DFT results

| compound | space group | case | method | phonon-limited resistivity at 77 K from the Ziman formula (r2SCAN, including any spin-orbit correction) [μΩ·cm] |
|---|---|---|---|---|
| TaWCN | Pmm2 | spin-orbit: if heavy | the Boltzmann equation for a metal (r2SCAN, scaled by Ziman's formula, with PBEsol's spin-orbit correction) | 2.02 |
| SrZrSb | P4/nmm | spin-orbit: if heavy | the Boltzmann equation for a metal (r2SCAN, scaled by Ziman's formula, with PBEsol's spin-orbit correction) | 6.04 |
| In2BiTe | P4/mmm | spin-orbit: if heavy | the Boltzmann equation for a metal (r2SCAN, scaled by Ziman's formula, with PBEsol's spin-orbit correction) | 7.52 |
| Mg2AuIn | P4/mmm | spin-orbit: if heavy | the Boltzmann equation for a metal (r2SCAN, scaled by Ziman's formula, with PBEsol's spin-orbit correction) | 1.87 |
| Sc2HfB4N | R-3m | spin-orbit: if heavy | the Boltzmann equation for a metal (r2SCAN, scaled by Ziman's formula, with PBEsol's spin-orbit correction) | 0.54 |
| HfZrAl5Si | Pmma | - | the Boltzmann equation for a metal (r2SCAN, scaled by Ziman's formula, with PBEsol's spin-orbit correction) | 2.98 |
| Zr2AsTe | P63/mmc | spin-orbit: if heavy | the Boltzmann equation for a metal (r2SCAN, scaled by Ziman's formula, with PBEsol's spin-orbit correction) | 7.60 |
| NbSn | P6/mmm | spin-orbit: if heavy | the Boltzmann equation for a metal (r2SCAN, scaled by Ziman's formula, with PBEsol's spin-orbit correction) | 6.68 |